Q: What does r2SCAN+rVV10 give for ZnBeGe2N4 (Pc)?
A: The total magnetic moment per atom is 0.00 μ_B/atom.

Task: estimate the r2SCAN+rVV10, with independent particles result for TaIr$_5$ (P4/mmm).
Answer: extinction coefficient k of the film at 193 nm 2.46, optical constant n of the film at a wavelength of 193 nm 1.16 and layer thickness d (OD = 3, λ = 193 nm) 45 nm

Task: estimate the r2SCANh result for La$_2$O$_2$(SO$_4$) (C2/c).
Answer: total magnetic moment per atom 0.00 μ_B/atom

Task: estimate the DFT-r2SCAN result for NiNb2O6 (P42/mnm).
Answer: mass per unit volume 5.58 g/cm^3, decomposition energy (negative if stable) 29 meV atom⁻¹ and crystal binding energy relative to isolated atoms 6.36 eV/atom

Task: estimate the r2SCAN+rVV10 result for IrGa$_2$ (Cmcm).
Answer: second-largest principal plasma energy ħω_p as a fraction of the largest 0.40, integrated solar absorptance A$_{sol}$ of an optically flat surface 52 %, visible light transmittance of a film 10 nm thick 31 %, negative of the ratio of the real to the imaginary part of the permittivity at 633 nm 0.00, reflectance (633 nm) 42 % and reflectivity difference ΔR between polarisations at λ = 633 nm 2 points

Task: estimate the r2SCAN with the coupling to phonons result for Sc$_4$ZrN$_5$ (I4/mmm).
Answer: γ (r2SCAN, with SOC correction if any) 4.04 mJ/(mol K²)

Q: What does DFT-r2SCAN give for Sc$_2$Mg$_3$Ag$_3$ (R3m)?
A: The total magnetic moment per atom is 0.00 μ_B/atom.

Q: What does Boltzmann equation in r2SCAN give for Cu$_2$InAlSe$_3$S (P1)?
A: The fraction of the phonon thermal conductivity carried by interband tunneling at 300 K (r2SCAN BTE) is 1.79 %, the ratio of largest to smallest principal lattice thermal conductivity at 300 K from the phonon Boltzmann equation at the r²SCAN level is 1.10, the r2SCAN BTE phonon thermal conductivity κ$_{ph}$ in the direction of poorest heat conduction at 300 K is 4.73 W/(m K), the r2SCAN BTE mode-averaged phonon linewidth normalized by frequency at 300 K is 2.80 % and the average lattice thermal conductivity at 300 K from the Boltzmann transport equation with r2SCAN is 4.96 W/(m K).

Q: What does DFT-r2SCAN give for LiHg$_2$ (I4/mmm)?
A: The volume is 20.4 Å³ per atom.

Q: What does Eliashberg theory (on r2SCAN's linear response, with PBEsol's spin-orbit correction) give for Ta3Mo (Immm)?
A: The r2SCAN superconducting coherence length in the clean limit, including any spin-orbit correction is 319 nm, the product λ⟨ω²⟩ of EPC constant and mean square phonon frequency in r2SCAN, with any SOC correction is 159 meV² and the ω$_{log}$ (r2SCAN, with any SOC correction) is 14.9 meV.

Task: estimate the r2SCAN+rVV10, from the Fermi surface result for Cs$_3$KHg$_2$F$_9$ (P-3m1).
Answer: average Drude plasma frequency 0.57 eV

Task: estimate the DFT-r2SCAN result for Sc$_5$Se$_3$ (Pnma).
Answer: formation energy -1.24 eV/atom

Q: What does DFT-PBEsol give for ZnBeTe$_2$ (I-42d) (temperature: 300)?
A: The phonon contribution to the thermal conductivity along c at 300 K (Peierls–Boltzmann equation, GGA-PBEsol) is 16.03 W/(m K).

Task: estimate the r2SCAN+rVV10 result for the (107) surface of Ta3W2 (I4/mmm).
Answer: γ$_{surf}$ 3.37 J/m²

Task: estimate the DFT-r2SCAN result for MoGeSi (I4mm).
Answer: second-largest principal plasma energy ħω_p as a fraction of the largest 0.83, integrated solar absorptance A$_{sol}$ of an optically flat surface 52 %, visible light transmittance of a film 200 nm thick 0.00 %, negative of the ratio of the real to the imaginary part of the permittivity at 555 nm 0.00, reflectance (555 nm) 55 % and reflectivity difference ΔR between polarisations at λ = 555 nm 12 points

Q: What does DFT-r2SCAN give for BaTiTeO$_6$ (P312)?
A: The mass per unit volume is 4.98 g/cm^3, the decomposition energy (negative if stable) is -45 meV atom⁻¹ and the crystal binding energy relative to isolated atoms is 5.35 eV/atom.

Task: estimate the DFT-r2SCAN result for Fe$_2$NiB (Pnma).
Answer: G 89 GPa and Young's modulus E 233 GPa

Q: What does strained cells' levels (r2SCAN, without spin-orbit coupling) give for CdGaSbTe (R3m)?
A: The DP constant for holes is 2.2 eV.

Q: What does DFT-r2SCAN give for a (210)-oriented surface of AlTi$_4$Se$_8$ (F-43m)?
A: The γ$_{surf}$ is 0.39 J/m².

Task: estimate the DFT-r2SCAN result for ordered Sc$_{0.125}$Ga$_{0.875}$N (Cm).
Answer: total magnetic moment per atom 0.00 μ_B/atom

Q: What does r2SCAN+DMFT at 600 K with a fixed double counting give for TmCo4B (#191) (remark: 4f levels left out)?
A: The DMFT luminous transmittance of a 10 nm thick metallic film is 23 %, the band gap in the paramagnetic state (DMFT optics) is 0.0 eV, the DMFT optical conductivity integrated up to 0.5 eV, normalized to the band-structure value is 89 %, the optical absorption coefficient α at λ = 5000 nm (DMFT) is 31.7 per μm, the 5000 nm optical reflectivity within DMFT is 86 % and the α$_{sol}$ (flat surface, DMFT) is 37.2 %.

Q: What does r2SCAN+U give for V$_9$O$_{17}$ (P-1) (remark: the magnetic order is undecided)?
A: The maximum on-site magnetic moment is 1.36 μ_B, the spontaneous magnetization is 0.49 T and the energy advantage of parallel spin alignment over the best alternative arrangement is 3 meV per magnetic atom.

Task: estimate the r2SCAN+rVV10 result for B4C (Cm).
Answer: G 212 GPa and Young's modulus E 494 GPa
As measured, B4C (R-3m) has a Young's modulus of 450 GPa. As measured, B4C (rhombohedral, R-3m) has a shear modulus of 185 GPa.

Task: estimate the r2SCAN+rVV10 result for TlPb$_3$Se$_4$ (Cmmm).
Answer: formation energy -0.57 eV/atom

Task: estimate the DFT-r2SCAN result for a (10-11)-oriented surface of Nb$_2$Mn$_3$Ir (P6$_3$/mmc).
Answer: γ$_{surf}$ 2.50 J/m²

Q: What does Boltzmann equation in PET-MAD, on a structure that the potential relaxed and DFT didn't give for Li$_2$HfO$_3$ (Cmmm) (temperature: 300)?
A: The relative coherence contribution to the lattice thermal conductivity at 300 K (BTE, machine-learned potential) is 3.51 %, the Γ$_{4ph}$/Γ$_{total}$ of heat-carrying modes (300 K, BTE, ML potential) is 12.2 %, the mean free path above which phonons carry half of the heat at 300 K (Boltzmann transport, machine-learned potential) is 57.8 nm, the lattice thermal conductivity κ$_a$ at 300 K (Boltzmann transport, ML potential) is 14.94 W/(m K), the lattice thermal conductivity along the b axis at 300 K from the Boltzmann transport equation with a machine-learning potential is 5.05 W/(m K) and the phonon thermal conductivity along the c axis at 300 K from the BTE with an ML potential is 15.62 W/(m K).

Q: What does DFT-r2SCAN give for Y$_3$Sn (P4$_2$/n)?
A: The volume is 30.6 Å³ per atom.

Task: estimate the r2SCAN+rVV10 result for Bi$_3$SbS$_6$ (P2$_1$/m).
Answer: mass per unit volume 6.24 g/cm^3, decomposition energy (negative if stable) 3 meV atom⁻¹ and crystal binding energy relative to isolated atoms 3.31 eV/atom

Task: estimate the r2SCAN's bands fitted to HSE06's (with spin-orbit coupling) result for alpha-CsSb (P2$_1$2$_1$2$_1$).
Answer: band-gap energy of the bands employed, from HSE06 with spin-orbit coupling (SOC) 1.05 eV

Task: estimate the DFT-r2SCAN result for PrTi$_2$Ir$_2$ (I4/mmm).
Answer: volume 19.8 Å³ per atom

Q: What does r2SCAN, from the Fermi surface give for SrNbO$_3$ (Pnma)?
A: The average Drude plasma frequency is 4.71 eV.

Task: estimate the DFT-r2SCAN result for monoclinic BaSi$_2$O$_5$.
Answer: energy separation to the next conduction band at the CBM 1.06 eV, minimum energy spacing between the highest and second-highest valence bands near the band edge 0.00 eV, m$_h$* along the lightest direction 6.34 m₀, hole effective mass in the heaviest direction 22.66 m₀, magnitude of the exchange splitting of the valence band edge 0.00 eV and energy separation to the next band at the valence band maximum 0.15 eV